Simulation summary

Sb₄P₃I₃ (space group Pm, no. 6) by PBEsol -> shortest Sb–X distance (X in the first shell) 2.561 Å, longest Sb bond length in the first coordination shell 3.482 Å
In₄GaAs₂Sb₃ (space group Cm, no. 8) by PBEsol -> shortest Sb–X distance (X in the first shell) 2.651 Å, longest Sb bond length in the first coordination shell 2.836 Å
ordered Ba₀.₅Ca₀.₅Sb₂ (space group Pm, no. 6) by PBEsol -> shortest Sb–X distance (X in the first shell) 2.934 Å, longest Sb bond length in the first coordination shell 3.629 Å
Ge₂BiSb₃Te₈ (space group Cm, no. 8) by PBEsol -> shortest Sb–X distance (X in the first shell) 2.992 Å, longest Sb bond length in the first coordination shell 3.256 Å
TaSbSe₅ (space group Pm, no. 6) by PBE+D3(BJ) -> shortest Sb–X distance (X in the first shell) 2.599 Å, longest Sb bond length in the first coordination shell 2.635 Å
SbGaSe2Te (space group Cm) by PBE+D3(BJ) -> shortest Sb–X distance (X in the first shell) 2.752 Å, longest Sb bond length in the first coordination shell 3.055 Å
Bi₂Sb₄Se₂Te₇ (space group Cm, no. 8) by PBE+D3(BJ) -> shortest Sb–X distance (X in the first shell) 2.802 Å, longest Sb bond length in the first coordination shell 3.217 Å
AuSn₈Sb (gold tin antimonide) (space group C222, no. 21), +1.5% biaxial strain in the (010) plane, other dimensions held by PBEsol (remark: doubtful: the k-mesh, or the interpolation on it, may be too coarse) -> shortest Sb–X distance (X in the first shell) 3.118 Å, longest Sb bond length in the first coordination shell 3.210 Å
Co₂InSb (cobalt indium antimonide) (space group C2/m, no. 12) by PBEsol -> shortest Sb–X distance (X in the first shell) 2.483 Å, longest Sb bond length in the first coordination shell 2.651 Å
LiSbS₂ (space group C2/c, no. 15), +0.8% uniaxial strain along [010] by PBEsol (remark: doubtful) -> shortest Sb–X distance (X in the first shell) 2.570 Å, longest Sb bond length in the first coordination shell 2.825 Å
CaHfAl₅Sb₅ (calcium hafnium aluminum antimonide) (space group Cm, no. 8) by PBEsol -> shortest Sb–X distance (X in the first shell) 2.692 Å, longest Sb bond length in the first coordination shell 3.613 Å
Ga5Al3As4Sb4 (space group Cm) by LDA -> shortest Sb–X distance (X in the first shell) 2.556 Å, longest Sb bond length in the first coordination shell 2.646 Å
Ga6P4SbAs (space group Pm) by PBEsol -> shortest Sb–X distance (X in the first shell) 2.544 Å, longest Sb bond length in the first coordination shell 2.592 Å
In₄GaAs₃Sb₂ (space group Cm, no. 8) by PBEsol -> shortest Sb–X distance (X in the first shell) 2.652 Å, longest Sb bond length in the first coordination shell 2.815 Å
Ga8P3As3Sb2 (space group Pm) by r²SCAN -> shortest Sb–X distance (X in the first shell) 2.565 Å, longest Sb bond length in the first coordination shell 2.620 Å
Ba₂Au₃Sb₃O₈ (space group R32, no. 155), at 7.5 GPa by PBE (remark: doubtful) -> shortest Sb–X distance (X in the first shell) 2.177 Å
In₆PAs₃Sb₂ (space group P3m1, no. 156), -1.2% biaxial strain in the (0001) plane by PBE (remark: doubtful: the k-mesh, or the interpolation on it, may be too coarse) -> shortest Sb–X distance (X in the first shell) 3.113 Å, longest Sb bond length in the first coordination shell 3.148 Å
Ga4Al2Sb2PN3 (space group Pm) by PBEsol -> shortest Sb–X distance (X in the first shell) 2.553 Å, longest Sb bond length in the first coordination shell 2.759 Å
InGa3Al2Sb6 (space group Cm) by PBEsol -> shortest Sb–X distance (X in the first shell) 2.623 Å, longest Sb bond length in the first coordination shell 2.790 Å
In₆AlAs₅Sb₂ (space group Cm, no. 8) by PBEsol -> shortest Sb–X distance (X in the first shell) 2.670 Å, longest Sb bond length in the first coordination shell 2.808 Å
SnGeSb₄Se₈ (space group Cm, no. 8) by PBE -> shortest Sb–X distance (X in the first shell) 2.630 Å, longest Sb bond length in the first coordination shell 3.422 Å
BiFe₂SbO₆ (space group Cm, no. 8) by PBE -> shortest Sb–X distance (X in the first shell) 2.053 Å, longest Sb bond length in the first coordination shell 2.089 Å
Fe2GaSb (space group P21) by PBE -> shortest Sb–X distance (X in the first shell) 2.534 Å, longest Sb bond length in the first coordination shell 3.130 Å
CoNiSb₆ (cobalt nickel antimonide) (space group C2/m, no. 12) by PBE -> shortest Sb–X distance (X in the first shell) 2.539 Å, longest Sb bond length in the first coordination shell 2.589 Å